amorphous In-Ga-Zn-O (In:Ga:Zn = 1:3:6), hydroxyl's H at interstitial H (charge -1; with two electrons trapped on metals) by HSE06 on r2SCAN geometries (remark: such values missed their lab check, which had only other elements; a learned potential made the glass; some sites may ionize in a larger cell; some sites include a lasting rearrangement of the glass; most sites are probably less stable than at charge +1) => size of the quadrupole coupling C_Q of ²H (mean over the 3 sites where its O is bonded to 1 In and 2 Zn) 0.246 MHz, size of the quadrupole coupling C_Q of ²H (mean over the 4 sites where its O is bonded to 2 Zn) 0.258 MHz, size of the quadrupole coupling C_Q of ²H (mean over the 4 sites where its O is bonded to 3 Zn) 0.262 MHz
a-Ga-Zn-O (cation ratio Ga:Zn = 2:1), hydroxyl's H at interstitial H (charge +1) by HSE06 on r2SCAN geometries (remark: such values missed their lab check, which had only other elements; a learned potential made the glass; some sites include a lasting rearrangement of the glass) => size of the quadrupole coupling C_Q of ²H (mean over 32 sites) 0.226 MHz, size of the quadrupole coupling C_Q of ²H (lowest of 32 sites) 0.105 MHz, size of the quadrupole coupling C_Q of ²H (highest of 32 sites) 0.295 MHz, scatter (1σ) of the size of the quadrupole coupling C_Q of ²H (over 32 sites) 0.050 MHz, size of the quadrupole coupling C_Q of ²H (mean over the 12 sites where its O is bonded to 2 Ga) 0.200 MHz, size of the quadrupole coupling C_Q of ²H (mean over the 10 sites where its O is bonded to 1 Ga and 1 Zn) 0.248 MHz
a-Ga-Zn-O (cation ratio Ga:Zn = 1:1), hydroxyl's H at an O vacancy holding two H (charge +2) by LAK on r2SCAN geometries (remark: such values missed their lab check, which had only other elements; a learned potential made the glass; some sites include a lasting rearrangement of the glass) => size of the quadrupole coupling C_Q of ²H (mean over 8 sites) 0.269 MHz, size of the quadrupole coupling C_Q of ²H (lowest of 8 sites) 0.242 MHz, size of the quadrupole coupling C_Q of ²H (highest of 8 sites) 0.301 MHz, scatter (1σ) of the size of the quadrupole coupling C_Q of ²H (over 8 sites) 0.019 MHz, size of the quadrupole coupling C_Q of ²H (mean over the 3 sites where its O is bonded to 2 Ga) 0.273 MHz, size of the quadrupole coupling C_Q of ²H (mean over the 3 sites where its O is bonded to 3 Zn) 0.254 MHz
amorphous In-Ga-Zn-O (In:Ga:Zn = 2:1:1), H on metal at an O vacancy holding two H (charge 0) by HSE06 on r2SCAN geometries (remark: such values missed their lab check, which had only other elements; a learned potential made the glass; some sites include a lasting rearrangement of the glass) => size of the quadrupole coupling C_Q of ²H (mean over 16 sites) 0.060 MHz, size of the quadrupole coupling C_Q of ²H (lowest of 16 sites) 0.027 MHz, size of the quadrupole coupling C_Q of ²H (highest of 16 sites) 0.092 MHz, scatter (1σ) of the size of the quadrupole coupling C_Q of ²H (over 16 sites) 0.021 MHz, size of the quadrupole coupling C_Q of ²H (mean over the 4 sites where it's bonded to 2 In) 0.062 MHz, size of the quadrupole coupling C_Q of ²H (mean over the 3 sites where it's bonded to 2 In and 1 Zn) 0.044 MHz
amorphous In-Ga-Zn-O (In:Ga:Zn = 3:1:2), H on metal at an O vacancy holding one H (charge +1) by HSE06 on r2SCAN geometries (remark: such values missed their lab check, which had only other elements; a learned potential made the glass; some sites aren't minima in HSE06; some sites include a lasting rearrangement of the glass) => size of the quadrupole coupling C_Q of ²H (mean over the 3 sites where it's bonded to 1 In and 1 Ga) 0.061 MHz
amorphous form of InGaZnO4, hydroxyl's H at interstitial H (charge -1; with two electrons trapped on metals) by HSE06 on r2SCAN geometries (remark: such values missed their lab check, which had only other elements; a learned potential made the glass; some sites may ionize in a larger cell; some sites aren't minima in HSE06; most sites include a lasting rearrangement of the glass; most sites are probably less stable than at charge +1) => size of the quadrupole coupling C_Q of ²H (mean over 64 sites) 0.243 MHz, size of the quadrupole coupling C_Q of ²H (lowest of 64 sites) 0.149 MHz, size of the quadrupole coupling C_Q of ²H (highest of 64 sites) 0.308 MHz, scatter (1σ) of the size of the quadrupole coupling C_Q of ²H (over 64 sites) 0.039 MHz, size of the quadrupole coupling C_Q of ²H (mean over the 5 sites where its O is bonded to 2 Ga) 0.234 MHz
amorphous In-Ga-Zn-O (In:Ga:Zn = 5:1:3), H on metal at an O vacancy holding two H (charge 0) by HSE06 on r2SCAN geometries (remark: such values missed their lab check, which had only other elements; a learned potential made the glass; some sites include a lasting rearrangement of the glass) => size of the quadrupole coupling C_Q of ²H (mean over 12 sites) 0.057 MHz, size of the quadrupole coupling C_Q of ²H (lowest of 12 sites) 0.035 MHz, size of the quadrupole coupling C_Q of ²H (highest of 12 sites) 0.078 MHz, scatter (1σ) of the size of the quadrupole coupling C_Q of ²H (over 12 sites) 0.013 MHz
a-In-Ga-O (cation ratio In:Ga = 1:2), H on metal at interstitial H (charge -1) by HSE06 on r2SCAN geometries (remark: such values missed their lab check, which had only other elements; a learned potential made the glass; some sites include a lasting rearrangement of the glass; most sites probably have a lower form) => size of the quadrupole coupling C_Q of ²H (mean over the 6 sites where it's bonded to 2 In) 0.062 MHz, size of the quadrupole coupling C_Q of ²H (mean over the 3 sites where it's bonded to 2 In and 1 Ga) 0.044 MHz, size of the quadrupole coupling C_Q of ²H (mean over the 10 sites where it's bonded to 1 In and 1 Ga) 0.061 MHz